Simulation summary

## baddeleyite (ZrO₂), nitrogen atom occupying an oxygen lattice site next to a strontium atom occupying a zirconium lattice site, charge +3, on the O site with 3 Zr at 2.05 to 2.16 Å, atom: O with 1 N at 1.27 Å, 2 Zr at 2.27 to 2.60 Å and 1 Sr at 2.41 Å, 1.3 Å from the defect
PBEsol ΔSCF on r2SCAN geometries results
remark: such values missed their lab check; less sure, as charge may have moved towards the hole
O 1s XPS chemical shift vs. the equivalent site in the defect-free crystal: 4.27 eV
O 1s core-level shift with respect to the site-averaged pristine bulk value: 4.04 eV

## ordered AlSb₀.₅As₀.₅ in P4̄m2, bismuth atom occupying an arsenic lattice site, alloy with ordered site occupancies
DD-RSH-CAM results
sole stable charge state: 0.00 e

## monoclinic Ga₂O₃, fluorine atom occupying an oxygen lattice site next to an iron atom occupying a gallium lattice site, charge +1, spin 5/2, on the O site with 3 Ga at a mean 1.91 Å and the Ga site with 6 O at a mean 2.00 Å, about C1 symmetry, nucleus: Ga with 4 O at 1.83 to 1.86 Å, 3.35 Å from the atom with the most spin
r2SCAN on HSE06 geometries results
remark: the isotropic part lacks core polarization; in a test radical the isotropic part was over 25% off the all-electron value
isotropic hf interaction constant a of ⁶⁹Ga: 8.25 MHz
⁶⁹Ga anisotropic hyperfine parameter b (A∥ = a + 2b): 0.93 MHz

## CH(ad) + O(ad) → C(ad) + OH(ad) on (100)-oriented Rh
r2SCAN+rVV10//rev-vdW-DF2 results
remark: not checked against measurements
energy of reaction with all species adsorbed separately: -0.28 eV

## SiC in F4̄3m, shear plane (110), shear direction [11̄0], remaining stresses zero
RPBE results
τ_true at shear strain γ = 42%: 35.5 GPa
τ_true at shear strain γ = 45.5%: 36.6 GPa
τ_true at shear strain γ = 49%: 37.4 GPa
τ_true at shear strain γ = 52.5%: 36.4 GPa

## (0001)-oriented GaN with NH₂ (θ = 0.75) and NH₃ (θ = 0.25) preadsorbed on separate top Ga atoms, plus HCl adsorbed at an areal density of 7.6 × 10¹⁴ cm⁻², lateral cell area of 1.05 nm²
r2SCAN+rVV10 results
remark: a rebuilt layer, which a real surface needn't reach; from a provisional projection; the polar slab has an unscreened field
mean H-N ICOHP for added hydrogen bonded to 1 N: -8.87 eV
mean hydrogen–nitrogen bond order (ICOBI) for added hydrogen bound to 1 N: 0.82

## OH-terminated a-SiO₂, reconstructed, then dosed with HCl at 2.8 nm⁻², recoil ejection of Cl from the surface, kick along the outward normal to the Cl atom, which has no covalent bonds to the surface and lies 0.25 Å below the highest atom, 1.45 nm² cell at 0 K, one trajectory after a recoil of 1.915 eV, the departing fragment being the kicked atoms with any ligands that hung on them, less any that have broken away
r2SCAN molecular dynamics results
remark: may be off, as the trajectory didn't conserve energy well; a learned potential made the glass
rise of the departing fragment at 16.3 fs: 0.51 angstrom
rise of the departing fragment at 34.3 fs: 1.02 angstrom
rise of the departing fragment at 55.3 fs: 1.50 angstrom
rise of the departing fragment at 88.3 fs: 2.01 angstrom
rise of the departing fragment at 119.8 fs: 2.52 angstrom
rise of the departing fragment at 149.8 fs: 3.01 angstrom

## Ga DB (As_3 back-bonds) with added H near the Al₂O₃/In₀.₅Ga₀.₅As(110) interface, depth 1.1 Å in In₀.₅Ga₀.₅As from interface 1, upper In₀.₅Ga₀.₅As(110)/Al₂O₃ interface
HSE06 results
remark: one site in one model; a lower structure may be missing; not checked against measurements
EB for H relative to H_i 8.0 Å into In₀.₅Ga₀.₅As (EF at In₀.₅Ga₀.₅As VBM, EB > 0 bound): 0.31 eV
energy gained by moving H from an interstitial site 8.0 Å into In₀.₅Ga₀.₅As to the bound site, EF at the gap centre of In₀.₅Ga₀.₅As: 0.83 eV
H trapping energy relative to the H interstitial 8.0 Å into In₀.₅Ga₀.₅As (positive = bound), EF = EC of In₀.₅Ga₀.₅As: 1.35 eV

## amorphous In-Ga-O with In:Ga = 3:1, O atom (bonded to 3 In and 1 Ga at 2.03 to 2.21 Å), quenched, defect-free, sample ID 8
r2SCAN with semicore states results
remark: such values missed their lab check; a learned potential made the glass
¹⁷O quadrupole coupling constant (C_Q): 2.29 MHz

## conversion of adsorbed CCHCHO and adsorbed oxygen into adsorbed CCHCO and adsorbed OH on Pt(111)
rev-vdW-DF2 results
C-H separation at the saddle point for the dissociating bond: 1.28 angstrom
length of the forming H-O bond in the transition state: 1.51 angstrom
magnitude of the imaginary frequency at the transition state in the rigid-slab approximation: 750 1/cm
q_Bader(ads) at the TS: -0.78 e
zero-point energy correction to the forward activation energy: -0.17 eV

## non-crystalline In–Ga–Zn oxide with [In]:[Ga]:[Zn] = 2:3:1, O atom (neighbours Ga at 1.81 Å (which has 4 O), Ga at 1.86 Å (4 O), In at 2.12 Å (6 O); 2.06 Å from the defect) at an O vacancy (charge +2; the missing O was bonded to 1 In and 2 Ga; nearest metals Ga at 2.3 Å, Ga at 2.4 Å, In at 2.6 Å, Zn at 2.8 Å and Ga at 3.1 Å), 1 eV broadening applied, energy calibrant: measured ZnO peak
r2SCAN with a full core hole results
remark: such values missed their lab check; a learned potential made the glass; includes a lasting rearrangement of the glass
O K-edge absorption onset at a cross section of 0.25 Mb: 532.92 eV
O K-edge XAS centroid (528–548 eV): 538.82 eV
location of the 1st of 3 maxima in the O K-edge absorption cross-section: 534.5 eV
photon energy of O K-edge absorption peak 2 of 3: 540.0 eV
energy of the 3rd of 3 absorption maxima at the oxygen K edge: 544.2 eV

## reaction Ru(acac)* → Ru* + acac* on Al/Ru-terminated RuAl(110), acac: acetylacetonate
harmonic transition-state theory on optB88-vdW//rev-vdW-DF2 results
remark: the same calculation in rev-vdW-DF2 missed its lab check on barriers
log10(kf/s⁻¹) at 200 °C: 7.3
log10(kf/s⁻¹) at 300 °C: 8.2
log10(kf/s⁻¹) at 400 °C: 8.8
log10(k_rev/s⁻¹) at 300 °C, per site at unit coverages: 8.5

## Ge dangling bond (backed by three Si) with added OH near the interface of SiO2 on relaxed Si0.75Ge0.25(001), depth in Si₀.₇₅Ge₀.₂₅ = 0.6 Å, relative to interface 2
HSE06 results
remark: one site in one model; one charge is only metastable; a lower structure may be missing; the passivant doesn't stay bonded at the defect; the defect moves or rebonds away from this site; its rebonding leaves an atom further out short of a bond; its depth differs with its charge; this method missed its lab check
thermodynamic charge-state transition energy (0/-1) from the valence band top of Si₀.₇₅Ge₀.₂₅: 1.79 eV
thermodynamic charge-state transition energy (0/-2) from the valence band top of Si₀.₇₅Ge₀.₂₅: 1.38 eV

## H-Ge(111) surface with each top Ge atom singly terminated, etch step (*Ge)GeI3 + H(g) → *Ge• + GeHI3(g) (H• breaking the last Ge-Ge back bond), periodic slab with a lateral area of 1.25 nm²
HSE06-D3(BJ)//r2SCAN+rVV10 results
remark: not checked against measurements
binding energy of the reactant to the surface (negative if bound): -0.02 eV

## H₃PO₄-mediated Si–O bond scission in the SiO₂ model cluster Si(OH)₂F-OSi(OH)₃ in water, 1 M etchant, 6 more waters treated explicitly, associative channel
LC-ωPBE-D3(BJ)/SMD//B3LYP-D4 results
remark: this method missed its lab check
free energy of the pre-reaction complex with respect to the isolated reactants at 25 °C: 3.1 kJ mol⁻¹
Gibbs free energy of the first transition state (Si-O bond formation) relative to the separated reactants at 25 °C: 32.2 kJ mol⁻¹
G_rel of the 1st intermediate (adduct, T = 25 °C, referenced to separated reactants): 19.6 kJ mol⁻¹
relative free energy of the second transition structure (H transfer) at 25 °C, with the sum of the isolated reactants set to zero: 53.0 kJ mol⁻¹
ΔG(separated reactants → adduct Int2) at 25 °C: 53.5 kJ mol⁻¹
G(TS3, Si-O breaking) − ΣG(isolated reactants) at 25 °C: 56.8 kJ mol⁻¹

## Hf adatom on W(100)
r2SCAN+rVV10 results
remark: this method missed its lab check on metal adatoms; the program warned about an electronic state; the slab's magnetism may be an artefact
Eb of the adatom relative to the free atom (negative = bound): -7.181 eV

## first transition state in the aqueous cleavage of the Si-P bond of SiH2(OH)-PH2 (a cluster model of phosphorus-doped silicon) by water (helped by H3PO4), 3 further explicit waters, etchant at 1 mol/L, associative path; at this point: 2 H transfers
ωB97M-V/SMD//B3LYP-D4 results
Si-P WBO (bond to leaving group): 0.85
central Si atomic charge (IAO): 1.06 e
IAO partial charge of the leaving phosphorus atom: 0.11 e

## NO-covered Al-terminated NiAl(100), simulation cell of 1.0 nm² in the surface plane
rev-vdW-DF2 results
remark: at best metastable in rev-vdW-DF2
work function of the adsorbate-covered surface at 4.0 per nm²: 4.67 eV
average Bader charge per adsorbate at a coverage of 4.0 nm⁻²: -2.39 e
work function of the adsorbate-covered surface at 8.0 per nm²: 5.13 eV
average Bader charge per adsorbate at a coverage of 8.0 nm⁻²: -2.44 e

## amorphous Al₂O₃ bearing F, in a rearranged configuration, one impact of a neutral 25 eV H atom, normally incident, aimed 1.32 Å from F at height 0.7 Å and 1.45 Å from Al at depth 0.5 Å, substrate temperature 0 K, depths relative to the highest substrate atom, negative above it
r2SCAN molecular dynamics results
remark: one trajectory, not a mean; a learned potential made the glass
projectile kinetic energy at 0.1 fs: 25.01 eV
projectile kinetic energy at 1 fs: 25.00 eV
projectile kinetic energy at 2 fs: 24.88 eV
projectile kinetic energy at 2.9 fs: 24.52 eV
projectile kinetic energy at 3.8 fs: 23.94 eV
projectile kinetic energy at 4.7 fs: 22.85 eV

## tetragonal TiPbO₃ in P4mm, strontium atom occupying a titanium lattice site, Δμi = 0 for all elements, relative to the elemental phases
rev-vdW-DF2 with HSE06 band edges results
remark: not converged with the cell's size; not checked against measurements
E_form (EF at midgap): 3.21 eV
lowest-formation-energy charge state at midgap: -2 e

## polar o-HfO₂ co-doped on the cation sublattice with La (6.25%) and Nb (6.25%), (001) thin film, in-plane biaxial strain -2%, one Hf₂₈La₂Nb₂O₆₄ quasirandom supercell, homogeneous ferroelectric switching along the polar/spacer layer-exchange path
r2SCAN+rVV10 results
mean anion travel with respect to the cation sublattice: 0.590 angstrom
path-averaged dynamical charge of the anion: -2.03 e

## unmodified nickel (111), ordered monolayer of the sulfonic acid C4H10O3S (R-SO3H → RSO3* + ½ H2, R = butyl), 3.85 molecules/nm², 1 per cell
rev-vdW-DF2 results
remark: not checked against measurements; uncertain by about 0.2 μB
ΔM_spin of the FM slab upon adsorption: 0.2 μB per molecule

## rhombohedral (R3m) InGaZnO₄ in which 4% of the In is replaced by Hf ([Hf] = 4.9×10²⁰ cm⁻³), layered host with Ga and Zn in separate planes, neutral periodic dopants, undoped r2SCAN lattice kept, Wyckoff site symmetry 3m, no SOC
r2SCAN results
remark: not checked against measurements; another form is close in energy, and other methods may prefer it
mean energy Ed − Ev of the Hf-derived d level within the conduction band: 5.01 eV
onset of the Hf d band within the conduction band, measured from the valence band top: 4.82 eV
highest energy of the Hf d manifold in the CB relative to the VB edge: 5.40 eV
degree of filling of the Hf d-derived band lying in the conduction band: 0.0 %
proportion of the hafnium d level in the conduction band residing on hafnium: 34 %

## inward diffusion of N at the Si-terminated MnP-type RhSi(011) surface, axes b < a < c, the most weakly bound atom of an adsorbed layer of 5.1 N atoms/nm² (4 per cell), with the others left on the surface, from its most stable site on the surface to that up to 2.15 Å deep
RPBE + harmonic transition-state theory on rescaled rev-vdW-DF2 geometries and vibrations results
remark: not checked against measurements; metastable, as a structure with another adatom moved lies lower; the saddle leads to a state with another adatom moved
log₁₀(k/s⁻¹) at 200 °C: -4.6
log₁₀(k/s⁻¹) at 300 °C: -1.5
log₁₀(k/s⁻¹) at 400 °C: 0.6